Relaxed structures from a DFT study of Ti on Hf's site next to a vacancy of Hf in HfSiO4 (I41/amd)

They can include metastable forms and reference structures, such as a clean host or a free molecule. Learned potentials proposed many of the starting structures, and made any amorphous part.

A periodic cell (Hf28O120Si30Ti), relaxed in HSE06:
179
Lattice="9.8859 3.2953 8.9375 3.2953 -9.8859 -8.9375 -3.2953 9.8859 -8.9375" pbc="T T T"
O -0.006 1.226 -15.995
Si -0.001 0.01 -14.894
O 1.219 -3.345 -14.494
O 1.21 0.002 -13.82
Hf 3.286 -0.013 -13.368
Si -0.004 3.222 -13.384
O 3.311 2.069 -12.978
O 3.188 -2.127 -12.913
O -0.041 4.472 -12.35
O 0.003 2.047 -12.279
Si 3.467 -3.379 -11.922
Si 3.305 3.288 -11.912
O 2.081 0.021 -11.493
O 4.505 -0.004 -11.5
O -2.066 6.6 -11.545
O 2.239 -3.889 -10.854
O 2.084 3.318 -10.847
O 4.517 3.319 -10.837
Si 3.195 -6.362 -10.525
Si 3.296 0.008 -10.401
Hf 0.008 3.281 -10.429
Hf 6.588 3.301 -10.43
O 6.593 -1.201 -10.042
O -0.013 1.21 -9.993
O 6.622 1.222 -10.011
O -0.003 5.379 -10.028
O 2.88 -4.808 -9.942
O 3.317 1.288 -9.381
O 3.263 -1.107 -9.273
O 3.297 5.39 -9.333
O 3.277 -7.314 -9.229
Si 6.615 -0.003 -8.944
Hf 3.298 3.311 -8.933
Si 0.003 6.59 -8.945
O 1.098 -3.258 -8.583
O 1.193 3.297 -8.543
O 5.392 3.302 -8.524
O 7.822 3.31 -8.519
O 4.876 -2.966 -7.964
O 5.419 0.016 -7.851
O 7.829 -0.005 -7.864
O -1.214 6.588 -7.87
O 1.214 6.587 -7.864
O 5.297 -6.572 -7.815
O 1.187 0.007 -7.848
Hf 3.319 -0.008 -7.547
Si -0.018 3.286 -7.472
Hf 3.316 6.596 -7.454
Si 6.601 3.302 -7.446
Ti 3.279 -6.676 -7.291
Si 6.419 -3.213 -7.32
O 3.903 -2.364 -7.079
O 3.293 2.066 -7.059
O 9.891 2.104 -7.051
O 3.291 4.499 -7.027
O 3.286 -4.886 -6.928
O -0.006 2.073 -6.4
O 6.611 2.091 -6.37
O -0.01 4.502 -6.408
O 6.592 4.506 -6.364
O 6.522 -4.49 -6.341
O -0.012 8.661 -6.347
O 6.655 -2.047 -6.247
Hf 6.563 -6.595 -5.96
Si 3.394 -3.582 -6.003
Si 3.3 3.268 -5.969
Hf 0.008 6.578 -5.963
Hf 6.615 6.595 -5.975
Hf 6.605 0.03 -5.926
O 2.12 -0.132 -5.606
O 4.534 6.581 -5.601
O 4.502 -6.727 -5.513
O 4.533 -0.018 -5.547
O 8.696 0.049 -5.514
O 8.678 6.437 -5.522
O 2.1 6.616 -5.542
O 2.129 -3.273 -5.035
O 8.66 -3.326 -4.868
O 2.084 3.262 -4.895
O 4.51 3.255 -4.893
O 8.678 3.277 -4.873
O 2.079 9.863 -4.863
O 4.529 -3.486 -4.837
Si 3.306 -0.04 -4.495
Hf -0.011 3.279 -4.53
Hf 6.582 3.305 -4.465
Si 3.346 6.589 -4.508
Hf 6.598 -3.301 -4.411
Si 9.918 -0.02 -4.443
O 6.598 -5.393 -4.055
O 0.05 1.206 -4.095
O 0.121 5.351 -4.129
O 6.628 7.808 -4.062
O 6.593 -1.209 -3.996
O 6.599 1.223 -4.038
O 6.578 5.379 -4.04
O 3.398 5.36 -3.451
O 3.434 7.817 -3.455
O 9.872 -5.383 -3.399
O 3.311 -1.238 -3.397
O 9.868 -1.249 -3.398
O 3.262 1.186 -3.417
O 10.023 1.164 -3.334
Hf 3.306 -3.316 -2.998
Hf 9.867 -3.306 -2.991
Si 0.012 0.029 -2.986
Hf 3.262 3.283 -2.988
Hf 9.888 3.264 -2.952
Si 6.62 6.6 -2.982
Hf 3.298 9.891 -2.982
Si 6.601 0.017 -2.95
O 11.937 -3.371 -2.68
O 5.344 3.297 -2.56
O 7.781 3.294 -2.558
O 1.17 3.379 -2.586
O 5.394 9.902 -2.58
O 5.372 -3.289 -2.538
O 7.797 -3.314 -2.542
O 1.431 6.65 -2.064
O 5.37 0.033 -1.891
O 7.807 0.023 -1.869
O 1.202 0.068 -1.877
O 5.421 6.612 -1.879
O 7.814 6.591 -1.891
Hf 3.341 6.606 -1.611
Si 6.587 -3.286 -1.467
Hf 3.296 0.005 -1.488
Si 6.56 3.304 -1.49
Si 6.61 9.907 -1.513
Hf 9.885 -0.029 -1.382
O 9.94 -4.523 -1.065
O 3.283 -2.078 -1.077
O 9.894 -2.12 -1.079
O 3.234 2.099 -1.077
O 9.848 2.088 -1.08
O 3.189 4.531 -1.076
O 6.587 -2.071 -0.403
O 6.552 2.103 -0.4
O 6.548 4.527 -0.422
O 6.604 8.697 -0.428
O 6.611 11.133 -0.435
Si 9.953 -3.313 0.018
Hf 0.001 0.01 -0.006
Hf 6.56 0.012 0.016
Si 3.196 3.317 0.01
Si 9.866 3.287 0.01
Hf 6.581 6.603 -0.004
O 2.061 0.013 0.431
O 4.475 -0.01 0.419
O 4.136 6.613 0.372
O 8.634 6.588 0.412
O 8.585 -0.018 0.454
O 8.713 -3.309 1.063
O 11.149 -3.296 1.129
O 4.436 3.312 1.069
O 8.641 3.291 1.075
Si 3.276 -0.007 1.511
Si 9.861 0.001 1.472
Hf 6.549 3.293 1.483
Hf 6.595 9.897 1.497
O 6.567 -1.213 1.914
O 6.539 1.218 1.914
O 6.499 5.395 1.861
O 6.496 7.798 1.87
O 9.875 -1.208 2.568
O 3.292 1.204 2.582
O 9.845 1.21 2.571
Si 6.577 0 2.986
Hf 9.89 3.278 2.963
Si 6.542 6.589 2.96
O 5.365 3.296 3.382
O 7.792 3.313 3.383
O 7.806 0.028 4.044
O 7.788 6.592 3.982
Hf 9.893 0.008 4.429
Si 6.581 3.295 4.458
O 9.897 2.089 4.902
O 6.597 2.087 5.542
O 8.695 3.376 7.046

A periodic cell (Hf28O120Si30Ti, charge -2), relaxed in HSE06:
179
Lattice="9.8859 3.2953 8.9375 3.2953 -9.8859 -8.9375 -3.2953 9.8859 -8.9375" pbc="T T T"
O 0.528 1.067 -15.937
Si 0.056 -0.156 -14.85
O 1.237 -3.394 -14.433
O 1.229 -0.068 -13.725
Hf 3.305 0.009 -13.356
Si 0.026 3.275 -13.42
O 3.31 -2.078 -12.993
O 3.325 2.096 -12.946
O 0.052 2.085 -12.312
O -0.025 4.499 -12.35
Si 3.3 -3.288 -11.917
Hf 0.007 0.007 -11.901
Si 3.352 3.318 -11.883
O 2.088 0.007 -11.465
O 4.514 -0.006 -11.482
O -2.087 6.554 -11.533
O 2.076 -3.254 -10.85
O 4.51 -3.265 -10.839
O 2.101 3.332 -10.841
O 4.547 3.318 -10.8
Si 3.286 -6.566 -10.405
Si 3.306 0.015 -10.405
Hf 0.017 3.31 -10.426
Hf 6.776 3.298 -10.35
O 6.599 -1.231 -10.014
O 0.005 1.214 -10
O 6.6 1.189 -10.026
O 0.004 5.411 -10.021
O 3.293 -5.283 -9.389
O 3.27 -7.671 -9.269
O 3.299 -1.196 -9.335
O 3.289 1.225 -9.337
O 3.288 5.402 -9.338
Si -0.009 6.659 -8.967
Hf 3.289 -3.267 -8.935
Si 6.593 -0.011 -8.943
Hf 3.316 3.308 -8.94
O 1.183 -3.272 -8.53
O 5.377 -3.299 -8.524
O 1.211 3.301 -8.527
O 7.723 3.321 -8.531
O 5.286 3.276 -8.428
O 5.414 -6.583 -7.858
O 5.37 0.008 -7.88
O -1.194 6.592 -7.864
O 1.207 6.655 -7.886
O 7.779 -0.052 -7.846
O 1.212 -0.005 -7.85
Hf 3.318 -6.589 -7.542
Si 6.591 -3.297 -7.451
Hf 3.304 0.014 -7.444
Si 0.006 3.297 -7.443
Si 6.573 3.29 -7.449
Hf 3.275 6.586 -7.449
O 3.288 -4.513 -7.053
O 3.299 -2.084 -7.031
O 3.257 2.082 -7.015
O 3.251 4.524 -7.013
O 9.816 1.838 -6.741
O 6.61 -4.506 -6.373
O 6.571 -2.091 -6.369
O -0.002 2.081 -6.366
O 0.019 4.511 -6.37
O 6.555 4.507 -6.356
O -0.135 8.71 -6.361
O 6.604 2.084 -6.339
Si 3.3 -3.308 -5.968
Hf 6.618 -0.002 -5.959
Si 3.284 3.3 -5.953
Hf -0.034 6.599 -5.966
Hf 6.599 6.577 -5.961
Hf 6.612 -6.569 -5.936
Hf 0.022 0.004 -5.91
O 4.531 0.005 -5.577
O 8.72 6.471 -5.587
O 2.071 6.61 -5.552
O 4.497 6.607 -5.551
O 4.547 -6.57 -5.533
O 8.625 -0.137 -5.482
O 2.116 -0.007 -5.547
O 2.085 -3.296 -4.898
O 4.512 -3.32 -4.894
O 8.673 -3.269 -4.887
O 2.083 3.286 -4.864
O 4.505 3.302 -4.886
O 8.699 3.435 -4.919
O 2.07 9.849 -4.872
Hf 6.593 -3.287 -4.466
Si 3.34 -0.004 -4.489
Si 9.875 -0.036 -4.475
Hf 6.592 3.297 -4.488
Si 3.284 6.595 -4.473
Hf 0.001 3.287 -4.445
O 6.591 5.371 -4.065
O 6.622 7.786 -4.07
O 6.634 -5.366 -4.044
O 6.522 -1.218 -4.025
O 0.108 1.207 -4.034
O 6.573 1.213 -4.029
O 0.024 5.379 -4.043
O 9.876 -5.353 -3.42
O 3.384 -1.211 -3.417
O 3.384 1.201 -3.41
O 9.841 1.206 -3.411
O 3.279 5.377 -3.4
O 3.3 7.802 -3.394
O 9.889 -1.215 -3.35
Hf 3.28 -3.292 -2.985
Hf 9.889 -3.311 -2.973
Si 6.534 -0.001 -2.957
Hf 3.284 3.283 -2.974
Si 6.603 6.577 -2.984
Hf 3.31 9.899 -2.977
Si 0.105 -0.003 -2.904
O 5.372 -3.315 -2.567
O 7.797 -3.271 -2.562
O 11.969 -3.274 -2.57
O 1.204 3.316 -2.559
O 5.381 3.303 -2.571
O 7.808 3.289 -2.576
O 5.387 9.862 -2.605
O 1.478 0.001 -1.991
O 5.33 0.007 -1.851
O 7.76 -0.008 -1.885
O 5.377 6.546 -1.926
O 7.822 6.541 -1.918
Ti 3.254 0.002 -1.66
Si 6.581 -3.288 -1.493
Hf 9.877 -0.002 -1.506
Si 6.592 3.285 -1.5
Hf 3.3 6.578 -1.495
Si 6.591 9.849 -1.491
O 9.869 -4.481 -1.083
O 9.88 -2.062 -1.05
O 3.252 -2.041 -1.145
O 3.266 2.048 -1.138
O 9.875 2.085 -1.073
O 3.306 4.479 -1.081
O 6.581 8.55 -0.511
O 6.565 -2.064 -0.426
O 6.584 2.065 -0.429
O 6.602 4.484 -0.41
O 6.601 10.966 -0.374
Si 9.879 -3.289 0.008
Hf 6.576 0 -0.012
Si 3.305 3.238 -0.026
Si 9.885 3.295 0.014
Hf 6.598 6.573 -0.001
O 3.897 0.002 0.264
O 8.63 0.008 0.422
O 4.504 6.57 0.407
O 8.682 6.584 0.413
O 1.434 0.417 1.024
O 8.656 -3.286 1.077
O 11.079 -3.274 1.098
O 4.523 3.251 1.052
O 8.667 3.283 1.08
Hf 6.583 9.915 1.399
Si 9.862 0.007 1.49
Hf 6.593 3.3 1.498
Si 2.992 0.094 1.583
O 6.504 -1.195 1.863
O 6.498 1.195 1.872
O 6.59 5.365 1.92
O 6.597 7.786 1.868
O 9.879 -1.21 2.559
O 9.87 1.22 2.567
O 3.337 1.244 2.658
Si 6.55 -0.004 2.97
Si 6.593 6.605 2.973
O 5.402 3.301 3.386
O 7.823 3.274 3.407
O 7.793 -0.001 4.007
O 7.807 6.598 4.049
Hf 9.887 0.012 4.473
Si 6.607 3.293 4.489
O 9.999 2.084 4.901
O 6.57 2.051 5.514
O 8.647 3.295 6.852

A periodic cell (Hf28O120Si30Ti), relaxed in DD-r2SCAN (26.9% exact exchange):
179
Lattice="9.8282 3.2761 8.9057 3.2761 -9.8282 -8.9057 -3.2761 9.8282 -8.9057" pbc="T T T"
O -0.003 1.224 -15.925
Si 0.002 0.009 -14.836
O 1.218 -3.326 -14.438
O 1.208 0.002 -13.771
Hf 3.271 -0.017 -13.317
Si -0.001 3.204 -13.332
O 3.164 -2.118 -12.855
O 3.294 2.053 -12.926
O -0.039 4.449 -12.308
O 0.004 2.033 -12.237
Si 3.441 -3.365 -11.871
Si 3.287 3.266 -11.867
O 4.484 -0.01 -11.453
O -2.049 6.562 -11.498
O 2.071 0.02 -11.445
O 2.227 -3.884 -10.806
O 2.072 3.294 -10.809
O 4.494 3.296 -10.799
Si 3.18 -6.348 -10.483
Si 3.281 -0.002 -10.362
Hf 0.007 3.261 -10.387
Hf 6.553 3.279 -10.391
O 6.558 -1.199 -9.997
O -0.011 1.203 -9.951
O 6.585 1.213 -9.969
O 0.001 5.345 -9.986
O 2.864 -4.803 -9.898
O 3.303 1.27 -9.348
O 3.282 5.352 -9.301
O 3.258 -7.314 -9.204
O 3.246 -1.116 -9.245
Hf 3.281 -9.796 -8.912
Si 6.579 -0.005 -8.909
Hf 3.28 3.283 -8.898
Si 0.008 6.55 -8.91
O 1.108 -3.239 -8.543
O 1.188 3.275 -8.506
O 5.361 3.28 -8.487
O 7.781 3.292 -8.483
O 4.864 -2.941 -7.939
O 5.258 -6.537 -7.793
O 1.185 0.004 -7.822
O 5.389 0.012 -7.823
O 7.788 -0.004 -7.837
O -1.203 6.549 -7.843
O 1.214 6.547 -7.837
Hf 3.303 -0.026 -7.518
Si -0.018 3.266 -7.443
Si 6.566 3.282 -7.418
Hf 3.301 6.552 -7.425
Ti 3.263 -6.639 -7.262
Si 6.397 -3.196 -7.294
O 3.893 -2.344 -7.055
O 3.275 2.043 -7.026
O 9.838 2.094 -7.021
O 3.275 4.468 -6.996
O 3.273 -4.852 -6.902
O -0.004 2.058 -6.379
O -0.007 4.476 -6.386
O 6.488 -4.468 -6.325
O 6.576 2.077 -6.349
O 6.559 4.48 -6.343
O -0.008 8.608 -6.324
O 6.625 -2.035 -6.227
Si 3.378 -3.554 -5.985
Hf 0.007 -0.018 -5.951
Hf 6.581 6.556 -5.95
Hf 6.528 -6.559 -5.934
Hf 6.572 0.029 -5.902
Si 3.283 3.242 -5.946
Hf 0.011 6.536 -5.938
O 2.111 -0.14 -5.579
O 4.512 6.539 -5.573
O 4.479 -6.685 -5.487
O 4.513 -0.024 -5.521
O 8.648 0.053 -5.486
O 8.631 6.402 -5.498
O 2.089 6.575 -5.514
O 2.119 -3.247 -5.023
O 2.073 3.241 -4.879
O 4.488 3.233 -4.877
O 8.63 3.256 -4.855
O 4.507 -3.461 -4.825
O 8.611 -3.308 -4.85
O 2.069 9.803 -4.849
Si 3.291 -0.042 -4.477
Hf -0.008 3.256 -4.512
Si 3.329 6.548 -4.488
Hf 6.563 -3.283 -4.392
Si 9.866 -0.02 -4.425
Hf 6.547 3.284 -4.446
O 0.056 1.198 -4.077
O 0.119 5.315 -4.104
O 6.561 -5.362 -4.034
O 6.561 -1.205 -3.975
O 6.565 1.216 -4.017
O 6.542 5.346 -4.02
O 6.593 7.763 -4.042
O 9.815 -5.353 -3.388
O 3.297 -1.233 -3.384
O 9.818 -1.244 -3.388
O 3.248 1.179 -3.408
O 3.378 5.325 -3.437
O 3.414 7.769 -3.442
O 9.975 1.157 -3.322
Hf 3.291 -3.297 -2.986
Hf 9.812 -3.29 -2.977
Si 0.016 0.028 -2.974
Hf 3.247 3.261 -2.975
Si 6.583 6.562 -2.969
Hf 3.283 9.83 -2.969
Si 6.571 0.016 -2.935
Hf 9.833 3.243 -2.938
O 11.87 -3.361 -2.665
O 1.169 3.352 -2.567
O 5.365 9.844 -2.564
O 5.343 -3.273 -2.522
O 7.756 -3.299 -2.526
O 5.314 3.277 -2.544
O 7.74 3.275 -2.542
O 1.419 6.608 -2.053
O 5.345 0.031 -1.884
O 7.773 0.021 -1.864
O 1.202 0.071 -1.874
O 5.387 6.574 -1.876
O 7.77 6.553 -1.884
Hf 3.322 6.566 -1.599
Si 6.553 -3.272 -1.459
Hf 3.283 0.003 -1.48
Si 6.524 3.285 -1.481
Si 6.575 9.855 -1.504
Hf 9.843 -0.03 -1.375
O 9.885 -4.5 -1.054
O 3.269 -2.065 -1.067
O 9.842 -2.109 -1.069
O 3.22 2.085 -1.067
O 9.794 2.072 -1.069
O 3.171 4.508 -1.061
O 6.554 -2.061 -0.403
O 6.517 2.088 -0.4
O 6.509 4.502 -0.42
O 6.568 8.648 -0.427
O 6.577 11.077 -0.436
Si 9.901 -3.295 0.02
Hf 6.531 0.01 0.018
Si 3.177 3.296 0.013
Si 9.811 3.266 0.013
Hf 6.531 6.567 0.001
O 2.053 0.015 0.435
O 4.456 -0.012 0.425
O 4.138 6.575 0.379
O 8.58 6.55 0.418
O 8.546 -0.021 0.457
O 8.667 -3.291 1.06
O 11.097 -3.277 1.119
O 4.411 3.29 1.065
O 8.591 3.271 1.069
Si 3.263 -0.009 1.509
Si 9.815 0 1.469
Hf 6.512 3.274 1.48
Hf 6.562 9.845 1.492
O 6.535 -1.211 1.913
O 6.507 1.21 1.913
O 6.461 5.361 1.862
O 6.458 7.757 1.872
O 9.825 -1.204 2.558
O 3.276 1.197 2.572
O 9.789 1.203 2.56
Si 6.544 -0.002 2.977
Si 6.506 6.552 2.952
O 5.335 3.275 3.376
O 7.752 3.293 3.377
O 7.766 0.024 4.029
O 7.747 6.552 3.966
Hf 9.841 0.008 4.416
Si 6.545 3.274 4.445
O 9.842 2.073 4.891
O 6.562 2.071 5.52
O 8.645 3.36 7.016

A periodic cell (Hf28O120Si30Ti, charge -2), relaxed in DD-r2SCAN (26.9% exact exchange):
179
Lattice="9.8282 3.2761 8.9057 3.2761 -9.8282 -8.9057 -3.2761 9.8282 -8.9057" pbc="T T T"
O 0.554 1.058 -15.892
Si 0.063 -0.147 -14.806
O 1.228 -3.374 -14.38
O 1.225 -0.066 -13.684
Si 0.024 3.253 -13.373
Hf 3.286 0.007 -13.307
O 3.285 -2.068 -12.943
O 3.305 2.08 -12.895
O 0.052 2.071 -12.272
O -0.028 4.474 -12.313
Si 3.274 -3.273 -11.874
Hf 0.006 0.007 -11.862
Si 3.332 3.297 -11.841
O -2.075 6.519 -11.488
O 2.071 0.003 -11.421
O 4.486 -0.01 -11.437
O 4.479 -3.251 -10.804
O 2.054 -3.24 -10.816
O 2.087 3.313 -10.807
O 4.523 3.297 -10.766
Si 3.265 -6.54 -10.37
Si 3.283 0.01 -10.369
Hf 0.015 3.291 -10.389
Hf 6.732 3.277 -10.313
O 6.557 -1.229 -9.976
O 0.003 1.209 -9.962
O 6.558 1.181 -9.989
O 0.001 5.383 -9.985
O 3.271 -5.262 -9.36
O 3.275 -1.196 -9.307
O 3.267 1.216 -9.31
O 3.268 5.368 -9.31
O 3.251 -7.641 -9.243
Hf 3.26 -3.256 -8.905
Si 6.552 -0.013 -8.913
Hf 3.297 3.287 -8.909
Si -0.011 6.622 -8.936
O 1.166 -3.256 -8.497
O 5.339 -3.286 -8.492
O 1.205 3.282 -8.494
O 7.687 3.305 -8.499
O 5.261 3.253 -8.4
O 5.334 0.005 -7.859
O 1.2 6.613 -7.863
O 5.38 -6.549 -7.834
O 7.732 -0.055 -7.824
O 1.203 -0.008 -7.828
O -1.19 6.551 -7.84
Hf 3.297 -6.565 -7.518
Si 6.548 -3.281 -7.428
Hf 3.281 0.009 -7.42
Si 0.005 3.277 -7.418
Si 6.541 3.271 -7.425
Hf 3.254 6.547 -7.423
O 3.263 -4.497 -7.026
O 3.275 -2.077 -7.005
O 3.238 2.066 -6.989
O 3.234 4.496 -6.988
O 9.763 1.832 -6.721
O 6.569 -4.484 -6.356
O 6.528 -2.08 -6.354
O -0.004 2.065 -6.35
O 0.019 4.484 -6.352
O 6.568 2.07 -6.323
O 6.512 4.482 -6.34
O -0.123 8.653 -6.346
Si 3.277 -3.296 -5.95
Hf 6.573 -6.532 -5.916
Hf 0.02 0.001 -5.89
Hf 6.577 -0.003 -5.943
Si 3.265 3.278 -5.934
Hf 6.558 6.54 -5.941
Hf -0.034 6.557 -5.946
O 4.504 0.001 -5.556
O 8.666 6.425 -5.566
O 4.52 -6.537 -5.511
O 8.574 -0.136 -5.466
O 2.1 -0.011 -5.526
O 2.055 6.566 -5.528
O 4.471 6.567 -5.527
O 2.068 -3.28 -4.886
O 4.484 -3.305 -4.883
O 8.618 -3.25 -4.876
O 2.069 3.265 -4.853
O 4.48 3.28 -4.875
O 8.65 3.426 -4.917
O 2.056 9.788 -4.854
Hf 6.552 -3.269 -4.453
Si 3.317 -0.007 -4.476
Si 9.814 -0.036 -4.461
Hf 6.555 3.278 -4.477
Si 3.263 6.553 -4.457
Hf -0.001 3.264 -4.431
O 6.583 7.742 -4.053
O 6.594 -5.335 -4.027
O 6.482 -1.213 -4.013
O 0.108 1.199 -4.018
O 6.535 1.208 -4.017
O 0.02 5.342 -4.025
O 6.55 5.338 -4.048
O 9.815 -5.322 -3.412
O 3.361 -1.208 -3.41
O 3.361 1.192 -3.405
O 9.775 1.202 -3.407
O 3.258 5.34 -3.393
O 3.278 7.754 -3.385
O 9.824 -1.209 -3.343
Hf 3.258 -3.273 -2.978
Hf 9.828 -3.292 -2.963
Si 6.494 -0.001 -2.953
Hf 3.264 3.26 -2.967
Si 6.562 6.539 -2.974
Hf 3.288 9.838 -2.966
Si 0.106 -0.005 -2.894
O 5.334 -3.295 -2.556
O 7.749 -3.251 -2.551
O 11.895 -3.261 -2.559
O 5.345 3.281 -2.561
O 7.762 3.269 -2.568
O 5.352 9.805 -2.594
O 1.198 3.289 -2.547
O 1.471 0 -1.987
O 5.286 0.006 -1.864
O 7.704 -0.009 -1.881
O 5.341 6.507 -1.924
O 7.776 6.504 -1.916
Ti 3.243 0 -1.656
Si 6.539 -3.269 -1.489
Hf 9.804 -0.002 -1.499
Si 6.552 3.265 -1.498
Hf 3.276 6.534 -1.49
Si 6.551 9.798 -1.487
O 9.805 -4.457 -1.078
O 3.232 -2.016 -1.13
O 3.247 2.021 -1.127
O 9.812 2.071 -1.068
O 3.284 4.446 -1.076
O 9.818 -2.05 -1.045
O 6.541 8.505 -0.513
O 6.518 -2.051 -0.43
O 6.539 2.05 -0.433
O 6.563 4.459 -0.415
O 6.56 10.909 -0.377
Si 9.818 -3.272 0.006
Hf 6.498 0 -0.009
Si 3.284 3.213 -0.027
Si 9.824 3.275 0.011
Hf 6.556 6.535 -0.003
O 3.945 0.006 0.279
O 8.56 0.007 0.425
O 4.476 6.528 0.406
O 8.629 6.547 0.413
O 1.461 0.411 1.008
O 4.497 3.23 1.042
O 8.601 -3.266 1.068
O 11.013 -3.258 1.087
O 8.612 3.263 1.071
Hf 6.542 9.857 1.392
Si 9.79 0.006 1.482
Hf 6.553 3.28 1.492
Si 3.01 0.091 1.573
O 6.457 -1.192 1.863
O 6.451 1.19 1.872
O 6.55 5.332 1.914
O 6.556 7.742 1.862
O 9.816 -1.206 2.544
O 3.329 1.235 2.647
O 9.806 1.212 2.553
Si 6.509 -0.006 2.961
Si 6.552 6.567 2.96
O 5.367 3.283 3.377
O 7.777 3.253 3.398
O 7.748 -0.004 3.988
O 7.76 6.56 4.029
Hf 9.826 0.012 4.455
Si 6.566 3.273 4.472
O 9.941 2.069 4.885
O 6.527 2.037 5.49
O 8.594 3.274 6.82

A periodic cell (Hf28O120Si30Ti), relaxed in r2SCAN:
179
Lattice="9.8719 3.2906 8.956 3.2906 -9.8719 -8.956 -3.2906 9.8719 -8.956" pbc="T T T"
O -0.003 1.227 -16.015
Si 0.003 0.005 -14.918
O 1.226 -3.342 -14.52
O 1.216 0 -13.845
Hf 3.286 -0.017 -13.391
Si -0.001 3.22 -13.406
O 3.311 2.06 -13
O 3.181 -2.125 -12.928
O -0.039 4.472 -12.373
O 0.005 2.041 -12.303
Si 3.459 -3.38 -11.937
Si 3.303 3.281 -11.934
O -2.057 6.591 -11.564
O 2.079 0.021 -11.511
O 4.506 -0.012 -11.519
O 4.716 -3.233 -11.009
O 2.226 -3.898 -10.874
O 2.08 3.31 -10.869
O 4.516 3.31 -10.858
Si 3.195 -6.383 -10.544
Hf 6.582 3.293 -10.451
Si 3.295 -0.002 -10.419
Hf 0.009 3.276 -10.446
O 6.587 -1.206 -10.056
O -0.01 1.211 -10.008
O 6.615 1.221 -10.027
O 0 5.367 -10.043
O 2.882 -4.833 -9.931
O 3.318 1.279 -9.399
O 3.296 5.375 -9.352
O 3.274 -7.365 -9.263
O 3.259 -1.124 -9.295
Hf 3.296 -9.84 -8.964
Si 6.609 -0.005 -8.959
Si 0.007 6.58 -8.959
Hf 3.296 3.299 -8.948
O 1.117 -3.253 -8.595
O 1.196 3.29 -8.557
O 5.384 3.295 -8.537
O 7.818 3.307 -8.533
O 4.883 -2.958 -8.003
O 1.192 0.003 -7.864
O 5.411 0.014 -7.866
O 7.825 -0.004 -7.879
O -1.211 6.578 -7.885
O 1.221 6.577 -7.878
O 5.285 -6.564 -7.836
Hf 3.318 -0.024 -7.561
Si -0.018 3.281 -7.485
Si 6.596 3.297 -7.46
Hf 3.315 6.582 -7.467
Ti 3.277 -6.668 -7.308
Si 6.424 -3.209 -7.337
O 3.898 -2.335 -7.085
O 3.29 2.052 -7.069
O 9.882 2.099 -7.062
O 3.289 4.491 -7.038
O 3.283 -4.865 -6.946
O 6.516 -4.489 -6.358
O -0.003 2.065 -6.414
O 6.607 2.084 -6.383
O -0.006 4.498 -6.421
O 6.588 4.502 -6.376
O -0.009 8.644 -6.357
O 6.654 -2.042 -6.262
Hf 6.559 -6.587 -5.969
Si 3.39 -3.564 -6.015
Hf 0.008 -0.019 -5.985
Si 3.299 3.257 -5.981
Hf 0.012 6.565 -5.971
Hf 6.609 6.585 -5.984
Hf 6.601 0.03 -5.935
O 2.12 -0.142 -5.614
O 4.537 -0.02 -5.552
O 4.534 6.569 -5.606
O 4.505 -6.711 -5.515
O 8.685 0.053 -5.519
O 8.663 6.433 -5.524
O 2.096 6.605 -5.548
O 2.124 -3.258 -5.045
O 8.647 -3.325 -4.876
O 4.511 3.247 -4.904
O 2.081 3.255 -4.906
O 8.667 3.268 -4.879
O 2.076 9.846 -4.874
O 4.527 -3.475 -4.848
Si 3.306 -0.042 -4.502
Hf -0.008 3.271 -4.539
Hf 6.577 3.298 -4.471
Si 3.343 6.577 -4.513
Hf 6.592 -3.297 -4.418
Si 9.91 -0.021 -4.45
O 6.592 -5.384 -4.059
O 0.058 1.205 -4.103
O 0.125 5.337 -4.13
O 6.62 7.8 -4.067
O 6.591 -1.213 -3.999
O 6.596 1.223 -4.041
O 6.571 5.367 -4.044
O 3.392 5.346 -3.455
O 3.429 7.806 -3.459
O 9.859 -5.375 -3.407
O 9.859 -1.254 -3.407
O 3.312 -1.24 -3.401
O 3.261 1.186 -3.425
O 10.021 1.163 -3.337
Hf 3.305 -3.311 -3
Hf 9.854 -3.305 -2.995
Si 0.017 0.027 -2.991
Si 6.6 0.016 -2.952
Hf 3.262 3.275 -2.994
Hf 9.878 3.258 -2.953
Si 6.613 6.591 -2.986
Hf 3.297 9.874 -2.986
O 11.92 -3.377 -2.685
O 5.336 3.291 -2.561
O 7.778 3.289 -2.557
O 1.178 3.362 -2.586
O 5.386 9.888 -2.58
O 5.364 -3.288 -2.538
O 7.792 -3.314 -2.543
O 5.366 0.032 -1.894
O 7.808 0.021 -1.871
O 1.21 0.069 -1.884
O 5.41 6.602 -1.885
O 7.807 6.582 -1.893
Hf 3.337 6.595 -1.608
Si 6.581 -3.286 -1.467
Hf 3.298 0.004 -1.488
Si 6.554 3.299 -1.49
Si 6.604 9.899 -1.512
Hf 9.885 -0.03 -1.381
O 9.927 -4.522 -1.064
O 3.283 -2.072 -1.073
O 9.88 -2.116 -1.078
O 3.237 2.092 -1.076
O 9.839 2.08 -1.077
O 3.187 4.53 -1.071
O 6.582 -2.068 -0.404
O 6.546 2.095 -0.4
O 6.538 4.524 -0.421
O 6.596 8.684 -0.427
O 6.606 11.127 -0.436
Si 9.941 -3.31 0.018
Hf 6.558 0.01 0.017
Si 3.195 3.311 0.011
Si 9.855 3.281 0.013
Hf 6.563 6.596 0
O 2.059 0.016 0.436
O 4.478 -0.012 0.426
O 4.156 6.603 0.378
O 8.617 6.579 0.418
O 8.581 -0.021 0.458
O 8.701 -3.306 1.067
O 11.143 -3.292 1.127
O 4.435 3.305 1.073
O 8.627 3.286 1.077
Si 3.277 -0.008 1.518
Si 9.859 0 1.476
Hf 6.542 3.287 1.488
Hf 6.591 9.887 1.501
O 6.564 -1.218 1.921
O 6.535 1.217 1.922
O 6.489 5.383 1.87
O 6.485 7.792 1.88
O 9.87 -1.212 2.573
O 3.291 1.205 2.589
O 9.833 1.21 2.575
Si 6.573 -0.003 2.994
Si 6.534 6.58 2.968
O 5.357 3.289 3.393
O 7.789 3.307 3.394
O 7.784 6.581 3.988
O 7.803 0.024 4.053
Hf 9.883 0.008 4.441
Si 6.575 3.288 4.469
O 9.886 2.08 4.915
O 6.591 2.077 5.553
O 8.682 3.374 7.056
